Computed values

Task: estimate the r²SCAN result for VMnOsGe (F4̄3m, cubic).
Answer: bulk modulus 189 GPa

Q: What does r2SCAN+rVV10 give for AlCrO₄H₂ (P3̄m1, trigonal)?
A: The formation energy is -2.23 eV per atom.

Q: What does r²SCAN give for Cs₂HgPb (Cmcm, orthorhombic)?
A: The formation energy is -0.33 eV per atom.

Q: What does r²SCAN give for La₂CuAu₂Al₅ (Ibam, orthorhombic)?
A: The volume is 20.3 Å³ per atom.

Task: estimate the PBE result for CaHf(BO₃)₂ (R3̄, rhombohedral).
Answer: volume 11.6 Å³ per atom

Task: estimate the r²SCAN result for La₂O(CN₂)₂ (C2/c, monoclinic).
Answer: density 4.96 g/cm³, energy above competing phases -2 meV/atom and cohesive energy 6.48 eV/atom

Q: What does PBEsol give for BiPa₄Te₃ (Im3̄m, cubic)?
A: The density is 12.49 g/cm³ and the states at Fermi level is 2.41 per eV per atom.

Task: estimate the r²SCAN result for Y₂CuGe₂ (C2/m, monoclinic) (remark: the magnetic order is undecided).
Answer: largest atomic moment 0.17 μB, magnetisation 0.07 T and size of the spin polarisation at Fermi level 38 %

Q: What does r2SCAN+rVV10 give for Ag2HgSnS4 (I-42m)?
A: The shear modulus is 12.5 GPa and the Young's modulus is 35 GPa.

Task: estimate the HSE06 result for Y₂NbSiN₅ (P4/nmm, tetragonal).
Answer: calculated least direct gap 2.35 eV and density 5.19 g/cm³

Task: estimate the r2SCAN+U+V result for FeMoCl6 (P-31c) (element: Mo).
Answer: mean U by linear response in r2SCAN 3.79 eV and mean V to the ligands by linear response in r2SCAN 0.59 eV

Task: estimate the r2SCAN+U+rVV10 result for Ni₂FeO₃F (C2/m, monoclinic).
Answer: formation energy -1.54 eV per atom

Task: estimate the r²SCAN result for Sc₃Zr₃N₂S₄ (R3m, rhombohedral).
Answer: bulk modulus 147 GPa

Task: estimate the r2SCAN+rVV10 result for Mn₄Rh₄PdSb (C2/m, monoclinic).
Answer: volume 14.6 Å³ per atom

Q: What does HSEsol give for gallium antimonide-I?
A: The volume is 28.1 Å³ per atom.

Task: estimate the vdW-DF3-opt2 result for La₄Te₃I₂ (P3̄m1, trigonal).
Answer: volume 35.9 Å³ per atom

Q: What does r²SCAN give for potassium cyanamide (C2/m, monoclinic)?
A: The density is 2.19 g/cm³, the energy above competing phases is -161 meV/atom and the cohesive energy is 4.38 eV/atom.

Task: estimate the PBE result for RbAuI₂ (R3̄m, rhombohedral).
Answer: density 3.48 g/cm³, energy above competing phases 18 meV/atom and cohesive energy 2.40 eV/atom

Q: What does r²SCAN give for CaEu3Cl4F4 (P4mm)?
A: The volume is 18.9 Å³ per atom.

Task: estimate the PBE result for Lu₃Pt₅Al (P6̄2m, hexagonal).
Answer: calculated band gap 0.00 eV

Task: estimate the HSE06 result for RaCa₂Cl₆ (P3̄1m, trigonal).
Answer: calculated least direct gap 6.89 eV

Task: estimate the r²SCAN result for Hg3FeSe4 (R3m).
Answer: net magnetic moment 0.00 μB per atom

Q: What does PBE give for Ho₃NiPt₂Sn₃ (P6̄2m, hexagonal) (remark: 4f moments left out)?
A: The net magnetic moment is 0.00 μB per atom.

Task: estimate the PBE result for LiRuGa₂ (Fm3̄m, cubic).
Answer: formation energy -0.33 eV per atom